Computed values

| crystal | case | theory | remark | oxygen-17 quadrupolar coupling C_Q [MHz] |
|---|---|---|---|---|
| amorphous InGaZnO4 | O atom (bonded to 1 In, 1 Ga and 2 Zn; 3.25 Å from the defect) at interstitial H (charge -1; as a hydroxyl; nearest metals In at 2.5 Å, Ga at 2.6 Å, Ga at 2.7 Å, In at 2.8 Å and Ga at 2.9 Å) | LAK on r2SCAN geometries | such values missed their lab check; a learned potential made the glass; metals trap two of the electrons, and in HSE06 such forms are almost never as stable as charge +1 | 2.37 |